Calculated properties

ZrSc$_2$N$_2$ (P$\bar{3}$m1, no. 164) was studied in phonons alone in r2SCAN, at 300 K, where its r2SCAN electron mean free path at 300 K equals 9.8 nm.
Within r²SCAN, RuSi$_2$ (P4/mmm, no. 123) is found to have a compression modulus of 192 GPa.